Calculated properties

compound	symmetry	system	method	calculated bandgap energy [eV]	measured
Sn₅S₃Se₇	Cm	+2.4% biaxial strain in the (010) plane, other dimensions held	B3LYP	1.62	-
BaMnWHfO₆	F4̄3m	-	DFT (PBEsol)	0.00	-
InGaAlP₃	Cm	-4.5% uniaxial strain along [010]	RPBE	1.33	-
Pb₂SeSO₆	Pm	-1% biaxial strain in the (010) plane	optB86b-vdW	3.04	-
Pt₃TeSe₅	P3m1	+4.5% biaxial strain in the (0001) plane	PBE+D3(BJ)	0.00	-
Ni₅In₄Sn	Cm	on the lattice of Cu5In4Sn	DFT (LDA)	0.00	-
PbZnSSe	P3m1	-	HSE06@PBE	1.29	-
Cu₂InGaO₄	P3̄m1	+1% uniaxial strain along [0001]	HSE06+D3(BJ)	1.81	-
tetragonal HfO₂	-	-	BLYP	4.56	HfO2 (phase not stated): band gap = 5.93 eV
CuSn3O4	P4mm	+4.5% biaxial strain in the (100) plane, other dimensions held	rev-vdW-DF2	0.00	-
half-Heusler TiPtGe	F-43m	+1.6% biaxial strain in the (001) plane, other dimensions held	DFT (PBEsol)	0.82	-
CoNi₄Si₁₀	R3̄m	-1% uniaxial strain along [0001]	DFT (PBEsol)	0.00	-
Sc₂SeTe₂	-	freestanding sheet	HSEsol	1.26	-
MgZn₅S₃Se₃	P3m1	-	DFT (PBE)	1.62	-
Mn2PtNi5	Pmmm	+2% uniaxial strain along [100]	DFT (r2SCAN)	0.00	-
B6N5P	R32	at 2 GPa	HSE06@PBE	2.53	-